{"formula": "bare W(110) versus amorphous Si3N4 with 4.3 NH2 and 4.3 NH per nm²", "case": "initial uptake of MoCl5 after the inhibitor benzenethiol (100 Pa; a full layer wherever it stays), precursor pressure at the surface 10 Pa", "xc": "transition-state theory on optB88-vdW//r2SCAN+rVV10 (no better than guessing on published processes)", "remark": "r2SCAN+rVV10 missed its lab check on sticking probabilities; first steps on ideal surfaces, not a film's selectivity; one patch of a glass that a learned potential made; the slab has a lower form; this approach missed its lab check on selectivity; uptake on Si3N4 may be too high; uptake on W(110) is rough", "decadic logarithm of the uptake rate ratio r(W(110))/r(Si3N4) at 250 °C": -0.2}